DFT results

trigonal barium zinc oxide (P3121), +2% uniaxial strain along [0001]
functional: HSE06
calculated bandgap: 3.88 eV

rhombohedral AlIn3GaN5 (R3m)
functional: r2SCAN+D3(BJ)-ATM
heat of formation: -0.44 eV atom⁻¹